Y7As3Se6 [C2/m] by r2SCAN -> bulk modulus 65 GPa
Ac3 N6 V2 [I4/mmm, no. 139] by r2SCAN -> E_f -1.42 eV/atom